Computed values

compound	symmetry	case	theory	remark	result
rhombohedral Au3PtK2	No. 166	(10-11) face	RPBE	on (10−11), next to Au, K and Pt	barrier to splitting gaseous O2 in RPBE 0.02 eV; barrier to splitting adsorbed O2 in RPBE 0.72 eV; transition-state energy for splitting O2 in RPBE 0.02 eV; energy of O2's fragments side by side in RPBE -0.64 eV
ramsdellite TiO2	No. 62	interstitial Ag atom	the study of a defect (r2SCAN, against HSE06's band edges)	-	defect's formation energy in mid-gap, under the growth that favours it 1.48 eV; mid-gap cost of interstitial Ag from its element 1.48 eV
orthorhombic SnPdTa6	No. 51	-	r2SCAN	-	volume 18.1 Å³ per atom
L12 Pt3Cr	No. 221	-	r2SCAN	-	bulk modulus 237 GPa
triclinic Al5Mg3BiLa12Se27	No. 1	-	r2SCAN	-	bulk modulus 48 GPa
orthorhombic Zr5Ge3Te	No. 63	-	r2SCAN	-	bulk modulus 124 GPa
triclinic Fe6Na5O12	No. 2	(114) face	r2SCAN+U+rVV10	-	work function 4.59 eV
hexagonal Nb3SnO6	No. 173	-	r2SCAN	-	shear modulus 58 GPa; Young's modulus 143 GPa
monoclinic ZrAg2O3	No. 12	-	HSE06	-	calculated band gap 2.81 eV
Mn2TiSi4O12	P-1	compare: mixture	PBEsol	-	volume in PBEsol 12.85 Å³ per atom; formation energy in PBEsol -2.524 eV per atom; largest moment on an atom in PBEsol 3.78 μB
MgGa2Si(BO3)4	R-3	-	r2SCAN	-	energy of formation -2.50 eV per atom
rhombohedral Cr2RbTe4	No. 166	-	r2SCAN+D4	-	volume 28.6 Å³ per atom